{"formula": "amorphous SiO2 with 4.1 OH per nm²", "case": "C atom (bonded to 2 H, N and C; C-N 1.50 Å, C-C 1.52 Å) of intact adsorbed Hf(NEtMe)4, coverage 0.69 per nm²", "xc": "PBEsol ΔSCF on r2SCAN+rVV10 geometries", "remark": "not checked against measurements; one small patch, and a learned potential made the glass; the surface is metastable, as it has a lower form; at best metastable, as a reacted form is lower", "core-level C 1s binding-energy shift (relative to C bonded to 2 H, N and C in gaseous Hf(NEtMe)4) [eV]": 0.58}